Calculated properties

According to hybrid DFT (HSE06), a Zn atom (bonded to 5 O at 1.89 to 2.29 Å; 0.4 Å into the amorphous InGaZn4O7 from the interface) in a stack of amorphous InGaZn₄O₇ capped with amorphous Al₂O₃ (remark: one small model of the interface) has a ground-state Zn partial charge from intrinsic atomic orbitals of 1.50 e.

According to hybrid DFT (HSE06), a Zn atom (bonded to 4 O at 1.92 to 1.98 Å; 6.3 Å into the amorphous InGaZnO4 from the interface) in a stack of amorphous InGaZnO₄ capped with amorphous HfO₂ (remark: one small model of the interface) has a ground-state Zn partial charge from intrinsic atomic orbitals of 1.53 e.